DFT results

DFT-HSE06 predicts that an adatom of Se on free-standing monolayer 2H-MoS2 (remark: such sites, shapes and spins missed their lab check) has an elevation of the selenium atom above the sheet's outer plane of atoms with charge 0 of 2.06 angstrom and a Bader partial charge on the Se atom, cell charge 0 of -0.05 e.